First-principles data

Crystal & Case & Theory & Remark & Result \\
\hline
TaCl₅ on the bare aluminum (111) surface & coverage 0.91 per nm², intact & r2SCAN+rVV10 & - & work function change upon adsorption 1.24 eV \\
MoO₂ adsorbed on Mo(110) with an C precoverage of 7.1 nm⁻² & 1.12 nm² cell & rev-vdW-DF2 & the surface itself rearranges; the layer has a lower arrangement that the search missed; the search may have missed a lower arrangement of the layer; may include a further rebuilding of the surface & adsorption-induced work function change 0.12 eV \\
TiCl₄ on Al-terminated Al₃Ti(110) with a preadsorbed CH₃ density of 7.1 × 10¹⁴ cm⁻² & 1.4 nm² cell & rev-vdW-DF2 & the layer has a lower arrangement that the search missed; the layer is metastable & adsorption-induced work function change 0.24 eV; top harmonic vibrational frequency of the adsorbed species 483 cm^-1 \\